Q: What does transition-state theory on RPBE with PBEsol's prefactor give for an isolated In adatom at the B-type step (triangular microfacet) on Pt(111) (remark: the same calculation in r2SCAN+rVV10 missed its lab check on barriers; the program warned about an electronic state; only a scale, as the barrier is under 3 kT)?
A: The rate constant k(100 °C) per path for terrace hops is 9.6e+10 s⁻¹, the rate constant k(250 °C) per path for terrace hops is 2.1e+11 s⁻¹ and the rate constant k(400 °C) per path for terrace hops is 3.2e+11 s⁻¹.